Calculated properties

Q: What does DFT-PBE give for Sc2GaYN4 [No. 44]?
A: The calculated VBM–CBM gap is 0.34 eV.

Q: What does GFN1-xTB (tight binding) give for CoNi2Si6 [No. 164] (-0.5% biaxial strain in the (0001) plane)?
A: The mean atomic volume is 14.3 Å^3/atom.

Q: What does DFT-PBE give for a two-dimensional (2D) nanosheet of NbReS4?
A: The lowest ω_opt(Γ) (< 0 if imaginary) is 145.1 1/cm.

Q: What does DFT-PBE give for rock-salt LiCl [Fm-3m] (+2% biaxial strain in the (001) plane, other dimensions held)?
A: The strain energy is 2.946 meV/atom and the mean in-plane normal stress in the tension-positive convention is 1.303 GPa.